La2AsSe (I4_1/amd, No. 141) was studied in MS1, where its average DOS within approximately ±0.4 eV of the Fermi level equals 0.402 states/eV per atom.